Calculated properties

We ran HSE06 on r2SCAN geometries on a Zn atom (bonded to 3 O; 3.21 Å from the defect) at an O vacancy (charge +2; the missing O was bonded to 2 In and 1 Zn; nearest metals Zn at 2.8 Å, In at 2.9 Å, Zn at 3.2 Å, In at 3.3 Å and Ga at 3.6 Å) in low-density amorphous InGaZnO$_{4}$ (5.53 g/cm³) (remark: such values missed their lab check; a learned potential made the glass) and found that its ⁶⁷Zn C_Q is 48.2 MHz.